r²SCAN+rVV10 predicts that BiLaMnO6 (P312) (remark: not the ground state) has an energy of formation of -2.18 eV per atom.
PET-MAD-S 1.6 (machine-learned potential) predicts that CaMg6Y (P4/mmm) has an energy of formation of -0.05 eV per atom.